Calculated properties

Formula  Space group  Functional  ΔE relative to the R32 ordered structure (100% unlike pairs) [meV per atom]
YGaAl2O6  R3  MACE-MPA-0 (machine-learned potential)  -62.30